| Formula | Space group | Case | Theory | E$_{form}$ [eV] |
|---|---|---|---|---|
| Bi3NbO7 | C2221 | neutral O vacancy (site 3 of 5), 44-atom cell, from the pure elements | SevenNet-l3i5 (machine-learned potential) | 3.13 |
| BaNb$_{2}$O$_{6}$Ti$_{2}$ | P4/mmm | neutral O self-interstitial (O$_{i}$), 33-atom simulation cell, with respect to the elemental phases | MACE-MPA-0+D3(BJ) (machine-learned potential) | -3.64 |